Formula	Symmetry	System	Theory	Remark	Result
bcc Fe	Im-3m	(001) surface, 14.2 Å film	PBE	-	spin polarisation in the vicinity of the Fermi level -0.94 %; largest local spin magnetic moment μ_spin 2.932 μB
NiAs-type chromium monoantimonide	-	-	PBE	doubtful: a reported test of magnetic order or of stability may not show what is said of it	spin polarisation in the vicinity of the Fermi level 31.21 %
CoPtNi	P4/nmm, no. 129	substitutional palladium impurity at the platinum site (Pd_Pt), 25% Pd-doped	PBEsol	-	spin polarisation in the vicinity of the Fermi level -57.47 %
Fe₃Co₂(010) slab	Fmmm, no. 69	5.9 Å thin film	PBEsol	-	spin polarisation in the vicinity of the Fermi level -54.63 %; largest local spin magnetic moment μ_spin 2.667 μB
Fe3Pt	-	(111) film, about 9 Å thick, with Mn for the outermost Fe	PW91	doubtful	spin polarisation in the vicinity of the Fermi level -56.00 %
MnGaGe(100) slab	P4/nmm, no. 129	5.9 Å thin film	PBE	doubtful	spin polarisation in the vicinity of the Fermi level -27.45 %
half-Heusler MnCoSb	F-43m	Cu substituting for Co, 1 in 8	PBEsol	doubtful: the average over energy may be far from the value at the Fermi level itself, and can even change the other way	spin polarisation in the vicinity of the Fermi level 68.70 %
Mn₂NiAu(110) slab	P4/mmm, no. 123	4.2 Å thin film	LDA	doubtful	spin polarisation in the vicinity of the Fermi level -15.91 %
FeAlO2Cl2	Pmm2	sheet, 1 layer	rev-vdW-DF2	not the ground state	spin polarisation in the vicinity of the Fermi level -26.86 %; largest local spin magnetic moment μ_spin 3.670 μB
MnFe2Ni3	Pmmm	(110) surface, 6.1 Å film	PBEsol	-	spin polarisation in the vicinity of the Fermi level -37.69 %; largest local spin magnetic moment μ_spin 3.542 μB
HfCo2	Fd-3m	Pt substituting for Co, 1 in 16	PBEsol	doubtful	spin polarisation in the vicinity of the Fermi level -17.27 %; net spin magnetization integrated over the cell 5.316 μB; largest local spin magnetic moment μ_spin 0.423 μB
Fe2Co3Ni3	Pmmm	-	r2SCAN	-	spin polarisation in the vicinity of the Fermi level -61.46 %; largest local spin magnetic moment μ_spin 3.006 μB
Fe2NiNO	I4mm	(110) surface, 5.9 Å film	PBE	-	spin polarisation in the vicinity of the Fermi level -55.91 %; largest local spin magnetic moment μ_spin 3.365 μB
cubic cobalt zirconium hexafluoride	Fm3̄m, no. 225	-	r2SCAN	-	spin polarisation in the vicinity of the Fermi level -100 %; largest local spin magnetic moment μ_spin 2.635 μB
Zr2TiN3	P-3m1	Mn substituting for Ti, 1 in 4	PBEsol	-	spin polarisation in the vicinity of the Fermi level 9.45 %
NiFe	P-6m2	(11-20) surface, 8.6 Å film	PBE	doubtful	spin polarisation in the vicinity of the Fermi level -71.91 %